Calculated properties

α-Li2O, Li-site Pd (Pd_Li), sublattice concentration 1/32
functional: PBEsol+DMFT
largest local d moment surviving at long times in the paramagnet: 0.884 Bohr magnetons
largest instantaneous d-electron local moment: 0.966 Bohr magnetons

WRhPt14 (P4/mmm)
functional: PBEsol+DMFT
largest local d moment surviving at long times in the paramagnet: 0.243 Bohr magnetons
largest instantaneous d-electron local moment: 1.284 Bohr magnetons

Ta3Nb5 (P4/mmm), (110) surface, 4.6 Å film
functional: PBEsol+DMFT
largest local d moment surviving at long times in the paramagnet: 0.138 Bohr magnetons
largest instantaneous d-electron local moment: 1.753 Bohr magnetons
quasiparticle mass enhancement factor m*/mb: 1.086

MnSe (11-20) surface (P63/mmc), 7.5 Å slab
functional: PBEsol+DMFT
remark: not the ground state
largest local d moment surviving at long times in the paramagnet: 4.144 Bohr magnetons
largest instantaneous d-electron local moment: 4.221 Bohr magnetons

WNiP (P-62m)
functional: PBEsol+DMFT
largest local d moment surviving at long times in the paramagnet: 0.047 Bohr magnetons
largest instantaneous d-electron local moment: 0.990 Bohr magnetons
quasiparticle mass enhancement factor m*/mb: 1.080

YFe2GeP (I4mm), neutral Y vacancy (V_Y), simulation box of 25 atoms
functional: PBEsol+DMFT
largest local d moment surviving at long times in the paramagnet: 0.346 Bohr magnetons
largest instantaneous d-electron local moment: 1.742 Bohr magnetons

layered hexagonal MgMoN2, Mg-site Mn (Mn_Mg), Mn doping level: 12.5%
functional: PBEsol+DMFT
largest local d moment surviving at long times in the paramagnet: 4.594 Bohr magnetons
largest instantaneous d-electron local moment: 4.640 Bohr magnetons

TiPt2Se3Te3 (P3m1)
functional: PBEsol+DMFT
largest local d moment surviving at long times in the paramagnet: 0.420 Bohr magnetons
largest instantaneous d-electron local moment: 1.509 Bohr magnetons

Rb2PdHg2Cl8 (C2/m), Cl-site S (S_Cl) (1-fold site), sublattice concentration 1/16
functional: PBEsol+DMFT
largest local d moment surviving at long times in the paramagnet: 0.340 Bohr magnetons
largest instantaneous d-electron local moment: 0.984 Bohr magnetons

SrNi4Ga2 (101) surface (I4/mcm), 5.2 Å slab
functional: PBEsol+DMFT
largest local d moment surviving at long times in the paramagnet: 0.250 Bohr magnetons
largest instantaneous d-electron local moment: 0.998 Bohr magnetons
quasiparticle mass enhancement factor m*/mb: 1.586

LiCrSe2 (P-3m1)
functional: PBEsol+DMFT
largest local d moment surviving at long times in the paramagnet: 3.204 Bohr magnetons
largest instantaneous d-electron local moment: 3.404 Bohr magnetons

LiFeO3 (100) surface (Pnna), 4.8 Å slab
functional: PBEsol+DMFT
remark: not the ground state
largest local d moment surviving at long times in the paramagnet: 2.699 Bohr magnetons
largest instantaneous d-electron local moment: 2.996 Bohr magnetons

Pt3Ni, slab model of the (100) surface, roughly 8 angstroms thick
functional: PBEsol+DMFT
largest local d moment surviving at long times in the paramagnet: 0.593 Bohr magnetons
largest instantaneous d-electron local moment: 1.062 Bohr magnetons
quasiparticle mass enhancement factor m*/mb: 1.568

Cu2Al5, slab model of the (101) surface, t ≈ 8 Å, outermost Cu atoms replaced with Co
functional: PBEsol+DMFT
largest local d moment surviving at long times in the paramagnet: 0.725 Bohr magnetons
largest instantaneous d-electron local moment: 1.495 Bohr magnetons
quasiparticle mass enhancement factor m*/mb: 1.647

CoNi (001) surface (C2/m), 3.8 Å slab
functional: PBEsol+DMFT
largest local d moment surviving at long times in the paramagnet: 1.322 Bohr magnetons
largest instantaneous d-electron local moment: 1.766 Bohr magnetons
quasiparticle mass enhancement factor m*/mb: 3.600

MnFeAs (P-62m), As-site Ge (Ge_As) (next to 6 Fe and 3 Mn), sublattice concentration 1/9
functional: PBEsol+DMFT
largest local d moment surviving at long times in the paramagnet: 3.054 Bohr magnetons
largest instantaneous d-electron local moment: 3.308 Bohr magnetons

Fe2TiO5 (C2/c)
functional: PBEsol+DMFT
largest local d moment surviving at long times in the paramagnet: 4.673 Bohr magnetons
largest instantaneous d-electron local moment: 4.704 Bohr magnetons

CrW5B8 (C2)
functional: PBEsol+DMFT
largest local d moment surviving at long times in the paramagnet: 0.530 Bohr magnetons
largest instantaneous d-electron local moment: 2.000 Bohr magnetons
quasiparticle mass enhancement factor m*/mb: 1.171

MgRuO4 (001) surface (P2/c), 5.0 Å slab
functional: PBEsol+DMFT
largest local d moment surviving at long times in the paramagnet: 1.337 Bohr magnetons
largest instantaneous d-electron local moment: 1.996 Bohr magnetons

Fe2PtAl3 (P4/mmm)
functional: PBEsol+DMFT
largest local d moment surviving at long times in the paramagnet: 0.339 Bohr magnetons
largest instantaneous d-electron local moment: 1.632 Bohr magnetons
quasiparticle mass enhancement factor m*/mb: 1.437

LuCu2O4 (I41/a), Cu-site Hg (Hg_Cu), sublattice concentration 1/8
functional: PBEsol+DMFT
remark: doubtful: the cells may differ in a second way, such as a distortion that only some of them made, so their differences needn't come from the stated change
largest local d moment surviving at long times in the paramagnet: 0.453 Bohr magnetons

Ru3OsP2O10 (C2/m)
functional: PBEsol+DMFT
largest local d moment surviving at long times in the paramagnet: 0.108 Bohr magnetons
largest instantaneous d-electron local moment: 1.052 Bohr magnetons
quasiparticle mass enhancement factor m*/mb: 1.048

Fe6IrGa (R-3m), neutral Fe vacancy (V_Fe) (next to 4 Fe, 3 Ga and 1 Ir), simulation box of 32 atoms
functional: PBEsol+DMFT
largest local d moment surviving at long times in the paramagnet: 2.410 Bohr magnetons
largest instantaneous d-electron local moment: 2.697 Bohr magnetons

Ni2SSe3 (C2/m)
functional: PBEsol+DMFT
largest local d moment surviving at long times in the paramagnet: 0.098 Bohr magnetons
largest instantaneous d-electron local moment: 1.090 Bohr magnetons
quasiparticle mass enhancement factor m*/mb: 1.153

SmCo2Ge2 (101) surface (I4/mmm), 11.0 Å slab
functional: PBEsol+DMFT
largest local d moment surviving at long times in the paramagnet: 0.361 Bohr magnetons
largest instantaneous d-electron local moment: 1.432 Bohr magnetons
quasiparticle mass enhancement factor m*/mb: 1.367

ZrPdGe (Cmc21)
functional: PBEsol+DMFT
largest local d moment surviving at long times in the paramagnet: 0.000 Bohr magnetons
largest instantaneous d-electron local moment: 0.809 Bohr magnetons
quasiparticle mass enhancement factor m*/mb: 1.010

Ni3Cu4 (C2/m)
functional: PBEsol+DMFT
largest local d moment surviving at long times in the paramagnet: 0.344 Bohr magnetons
largest instantaneous d-electron local moment: 1.001 Bohr magnetons
quasiparticle mass enhancement factor m*/mb: 2.130

Nb4ZnSnC2 (P-6m2)
functional: PBEsol+DMFT
largest local d moment surviving at long times in the paramagnet: 0.068 Bohr magnetons
largest instantaneous d-electron local moment: 1.714 Bohr magnetons

2H-NbS2
functional: PBEsol+DMFT
largest local d moment surviving at long times in the paramagnet: 0.249 Bohr magnetons
largest instantaneous d-electron local moment: 1.692 Bohr magnetons

RhCu3 (100) surface (I4/mmm), 7.3 Å slab
functional: PBEsol+DMFT
largest local d moment surviving at long times in the paramagnet: 0.268 Bohr magnetons
largest instantaneous d-electron local moment: 1.141 Bohr magnetons
quasiparticle mass enhancement factor m*/mb: 1.241

NiCu (Pnma)
functional: PBEsol+DMFT
largest local d moment surviving at long times in the paramagnet: 0.256 Bohr magnetons
largest instantaneous d-electron local moment: 1.003 Bohr magnetons
quasiparticle mass enhancement factor m*/mb: 1.960

LaCo2BP (I4mm)
functional: PBEsol+DMFT
largest local d moment surviving at long times in the paramagnet: 0.127 Bohr magnetons
largest instantaneous d-electron local moment: 1.402 Bohr magnetons